DFT results

| Formula | Space group | System | Functional | Remark | Result |
|---|---|---|---|---|---|
| BaZnAsF | P4/nmm | on the lattice of SrZnAsF | DD-RSH-CAM | - | calculated smallest direct gap 1.423 eV |
| K2HgSiSe4 | I-42m | - | r2SCAN | - | calculated smallest direct gap 2.312 eV |
| Zn3MgSSe3 | Cm | - | HSE06 | - | calculated smallest direct gap 2.701 eV |
| Na2ScSbS4 | P2/m | - | r2SCAN+D3(BJ)-ATM | - | calculated smallest direct gap 1.710 eV |
| RbBrF2 | P6_3/mmc | +1.5% shear, axes [0001] and [1-100] | HSE06 | - | calculated smallest direct gap 4.627 eV |
| indium phosphate | I4_1/amd | - | HSE06 | - | calculated smallest direct gap 5.171 eV; hole mass (harmonic mean over directions) 2.752 m_e |
| Sn2Ge3SeTe4 | R3m | (11-20) in-plane biaxial strain of -2.4% | TM | doubtful: the gap is so narrow that the bands may be crossed or inverted | calculated smallest direct gap 0.346 eV |
| ZrAgKF6 | P312 | - | mTASK | - | calculated smallest direct gap 5.770 eV |
| ZrTi2Sr3O9 | P-3m1 | (0001) in-plane biaxial strain of +2.4% | GW (G0W0@HSE06) | - | calculated smallest direct gap 4.218 eV |
| rubidium tellurite | P321 | (0001) in-plane biaxial strain of +0.75% | HISS | - | calculated smallest direct gap 5.514 eV; energy relative to the unstrained cell 0.462 meV/atom; mean in-plane stress, positive in tension 0.427 GPa |
| Al2CaTe4 | I422 | lattice parameters set to SrAl2Te4 values | HSE06 | - | calculated smallest direct gap 2.222 eV |
| ZnSn2PbS4 | Cm | (100) in-plane biaxial strain of -3% | HSEsol | - | calculated smallest direct gap 1.510 eV; energy relative to the unstrained cell 8.141 meV/atom; mean in-plane stress, positive in tension -1.834 GPa |
| scheelite hafnium germanate | - | - | AM05 | - | calculated smallest direct gap 4.060 eV |
| Ca6GeO8 | Fm-3m | - | r2SCAN+rVV10 | - | calculated smallest direct gap 3.140 eV |
| Sn3HfS3Se5 | P3m1 | +1.5% strain applied along the [11-20] axis | HSEsol | - | calculated smallest direct gap 1.483 eV |
| Ca2AsCl | P4/mmm | - | HSE06 | - | calculated smallest direct gap 0.899 eV |
| Li3BrICl | Cc | (100) in-plane biaxial strain of -0.75% | GW (G0W0@r2SCAN) | - | calculated smallest direct gap 7.006 eV |
| LiScC | F-43m | - | HSE06 | - | calculated smallest direct gap 1.726 eV |
| AgInGeSe4 | I-4 | +1.5% uniaxial strain along [001], other dimensions held | HSE06 | - | calculated smallest direct gap 1.880 eV; energy relative to the unstrained cell 0.804 meV/atom; uniaxial stress, positive in tension 0.640 GPa |
| germanium telluride | I4/m | - | HSE06 | - | calculated smallest direct gap 0.649 eV |
| Sb4S5 | P2_1 | - | SCAN | - | calculated smallest direct gap 1.728 eV |
| Sc2Ga3N5 | Imm2 | - | HSE06 | - | calculated smallest direct gap 3.710 eV |
| InAgCa2Te4 | I-42m | - | HSE06 | - | calculated smallest direct gap 2.117 eV |
| MgZn3Se2Te2 | P3m1 | at 8 GPa | r2SCAN | - | calculated smallest direct gap 1.560 eV |
| RhKSe2 | R-3m | - | GW (G0W0@HSE06) | - | calculated smallest direct gap 2.224 eV |
| Bi2ScSbS6 | P1 | -2.4% strain applied along the [001] axis | DD-RSH-CAM | - | calculated smallest direct gap 2.515 eV |
| SnCdPSb | I2_12_12_1 | - | r2SCAN | doubtful: the gap is so narrow that the bands may be crossed or inverted | calculated smallest direct gap 0.036 eV |
| GaIn3Se2S2 | Cm | under 1.5 GPa pressure | optB88-vdW | - | calculated smallest direct gap 1.341 eV |
| Rb2ZnO2 | I4/mmm | - | HSE06 | - | calculated smallest direct gap 3.358 eV |
| ZnPbO2 | Pnma | under 8 GPa pressure | HSE06 | - | calculated smallest direct gap 2.761 eV |
| Ba2La2O2S3 | C2/m | on the lattice of Sr2La2O2S3 | HSE06 | - | calculated smallest direct gap 3.270 eV |
| sodium yttrium fluoride | P4/mmm | - | GW (G0W0@r2SCAN) | - | calculated smallest direct gap 11.03 eV |